DFT results

| formula | symmetry | case | method | remark | CBM effective mass [m₀] | observed |
|---|---|---|---|---|---|---|
| Ba1 Hf2 O6 Sr1 | Imm2, #44 | [100], [010] shear strain component = +3.38% | MS2 | - | 0.56 | - |
| 15R-carborundum | - | ε_biax = +0.75% in the (0001) plane | BLYP | - | 0.37 | unstrained SiC (15R, R3m): electron mass = 1 m_e |
| α-trigermanium tetranitride | - | - | DFT (PBEsol) | - | 0.26 | - |
| ordered Sb2S1.5Se1.5 | Pm, #6 | +1% uniaxial deformation along [010], cell otherwise fixed | DFT-LDA | - | 0.39 | - |
| P1 Se3 Sn1 | C2/m, #12 | - | DFT (PBE) | doubtful: the gap is so narrow that the bands may be inverted | 0.21 | - |
| Ca1 Hf1 Mo1 O6 | P312, #149 | - | DFT (PBE) | - | 1.74 | - |
| Cd2 In1 O5 Y1 | P63/mmc, #194 | - | mBJ | - | 0.41 | - |
| trigonal dilithium hexafluorozirconate | - | ε_biax = -1% in the (0001) plane | SCAN | doubtful | 4.56 | - |
| Ta2O5 (ditantalum pentoxide) | Pmmn, #59 | uniaxial [010] strain of +0.75% | DFT (PBEsol) | - | 0.41 | - |
| As1 Bi3 Ca2 Mg4 | Cm, #8 | - | PBE+D3(BJ) | - | 0.05 | - |
| Ga1 In1 S1 Se1 | R3m, #160 | uniaxial [11-20] strain of +1.5% | r2SCAN+rVV10 | - | 0.15 | - |
| Bi1 Li2 Nb1 O6 | R-3, #148 | - | DFT (r2SCAN) | - | 0.66 | - |
| Hf2 Mg1 O5 | Cmcm, #63 | - | DFT-LDA | doubtful | 1.54 | - |
| In1 N2 Y1 | Cmmm, #65 | - | DFT (PBEsol) | - | 0.14 | - |
| Mg1 Na2 Se2 | Ibam, #72 | - | DFT-LDA | - | 0.19 | - |
| BN | P-6m2 | -1.5% biaxial strain in the (0001) plane | GLLB-SC | - | 0.79 | - |
| Au3 Cs1 O2 | P-3m1, #164 | ε_biax = -0.75% in the (10-10) plane | vdW-DF-cx | doubtful: it relaxed to a cell whose proportions differ from the given one's by over 8% | 0.67 | - |
| Cu2 Li1 Na1 O4 | P-1, #2 | - | DFT (PBE) | - | 0.81 | - |
| La2 Mg1 O6 Ti1 | P4/mmm, #123 | - | DFT (PBEsol) | doubtful | 0.61 | - |
| Al3 In4 N8 Sc1 | Pm, #6 | - | DFT (PBEsol) | - | 0.18 | - |
| Y2O3 (yttrium sesquioxide) | Ia-3, #206 | same cell size and shape as In2O3 | DFT (r2SCAN) | - | 0.62 | - |
| NbFeP | F-43m | - | BLYP | - | 0.30 | - |
| As2 Mg1 S6 Ti1 | R3, #146 | - | DFT (PBEsol) | doubtful | 1.63 | - |
| TaVO5 | P2/m | - | DFT (PBEsol) | doubtful | 0.78 | - |
| In2GaAlO6 | P-6m2 | - | DFT (PBE) | - | 0.24 | - |
| Al1 Ga1 In1 P3 | Cm, #8 | ε_biax = +1.5% in the (100) plane | DFT (PBE) | - | 0.11 | - |
| LiNbO3-type magnesium metasilicate | - | ε_biax = -1.2% in the (0001) plane | DFT (r2SCAN) | - | 0.44 | - |
| As2 Ge1 O1 Si1 | Cc, #9 | - | DFT (r2SCAN) | - | 0.35 | - |
| O6 Sn1 Sr2 Zr1 | I4/m, #87 | +2.25% biaxial strain parallel to (001), zero out-of-plane strain | DFT (r2SCAN) | - | 0.50 | - |
| Hf2 S6 Ti1 | - | two-dimensional (2D) nanosheet | DFT (PBEsol) | - | 0.50 | - |
| Sn2GeSiO8 | C2 | - | RPBE | - | 0.58 | - |
| ordered Ga0.2Al0.8P | Imm2, #44 | uniaxial [010] strain of +0.5% | DFT-LDA | doubtful | 0.32 | - |